compound, space group, case, functional, remark, result
"SnSSe on ZrSe2 with the Se plane at the interface (Se-Sn-S upward), AbC BcA stacking", -, "bottom-up stacking notation, uppercase anions, strained into a commensurate 1×1 cell", optB86b-vdW, not checked against measurements, electrostatic potential jump from the vacuum below to the vacuum above -415.4 mV; interlayer shear phonon frequency with the layers treated as rigid 12.4 cm^-1; rigid-layer breathing mode frequency 30.5 cm^-1
"a-InGaZnO4 (low density, 5.53 g/cc)", -, "Zn atom (bonded to 4 O; 2.42 Å from the defect) at interstitial H (charge +1; as a hydroxyl; nearest metals Ga at 2.3 Å, Zn at 2.4 Å, Zn at 2.5 Å, Zn at 2.5 Å and Ga at 2.9 Å)", HSE06 on r²SCAN geometries, such values missed their lab check; a learned potential made the glass, ⁶⁷Zn C_Q -36.3 MHz
CuAu-I ordered InGaAs2, -, "V_{As}–Sn_{In} center, q = 0, mostly random alloy modeled by alternating In/Ga (001) layers", r2SCAN, -, net Bader charge of one indium atom located 2.4 Å from the centre of the defect 0.55 e; net Bader charge of one gallium atom located 3.0 Å from the centre of the defect 0.44 e; net Bader charge of one arsenic atom located 3.2 Å from the centre of the defect -0.68 e; net Bader charge of one arsenic atom located 3.4 Å from the centre of the defect -0.70 e; net Bader charge of one arsenic atom located 3.5 Å from the centre of the defect -0.71 e; net Bader charge of one gallium atom located 3.6 Å from the centre of the defect 0.60 e
regular Si-N bond adjacent to the Si3N4/Si(001) interface, -, "1.8 Å into the amorphous Si3N4 from interface 1, total charge 0, reaction: among the atoms of Si-N + H2O, a step that breaks Si-N and O-H and forms Si-O and N-H", r²SCAN+rVV10, one path at one site in one model; not checked against measurements, reaction energy ΔEr (EFS − EIS) -0.17 eV
homogeneous gas-phase protolytic reaction between Co(CH2CHCH2)(CO)3 and H2O2 producing Co(OOH)(CO)3 and CH3CHCH2, -, -, r²SCAN-D4//ωB97X-D3(BJ), the same calculation in ωB97M-V missed its lab check on activation energies, activation enthalpy ΔH‡ at 298 K for the singlet pathway from isolated reactants 68.3 kJ/mol
"Si(100)-(2×1) with every dimer capped by one OH and one H, the OH groups aligned on one side of the row", -, "Hf atom (in a molecule with no bond to the surface; bonded to 3 N and 5 C) of intact adsorbed HfCp(NMe2)3, at a coverage of 0.85/nm²", PBEsol ΔSCF on r²SCAN+rVV10 geometries, "its lab check passed, but had no case like this; the surface is metastable, as it has a lower form; its calibration, in a metal, may not carry over; less sure for a transition metal in a compound", "EB(Hf 4f7/2) (adsorbate-free surface E_vac = 0, calibrated to one experimental line) 20.20 eV"
rutile GeO2, P42/mnm, "F on O's site next to N on O's site, charge +1, spin 1/2, about C2v symmetry, nucleus: Ge with 5 O at 1.86 to 1.88 Å and 1 N at 1.97 Å, 1.97 Å from the atom with the most spin", r²SCAN on HSE06 geometries, the isotropic part lacks core polarization, isotropic hyperfine coupling A_iso of the ⁷³Ge nucleus 12.0 MHz; b(⁷³Ge) (hyperfine tensor with A∥ = a + 2b) 0.47 MHz
"amorphous multicomponent oxide with In, Ga and Zn cations in a mole ratio of 1:3:2", -, "O atom (bonded to 1 In and 2 Ga; 3.02 Å from the defect) at an O vacancy (charge 0; the missing O was bonded to 2 In and 2 Zn; nearest metals Zn at 1.4 Å, In at 1.8 Å, Zn at 2.3 Å, In at 3.1 Å and Zn at 3.2 Å)", HSE06 on r²SCAN geometries, such values missed their lab check; a learned potential made the glass, oxygen-17 quadrupolar coupling C_Q 6.15 MHz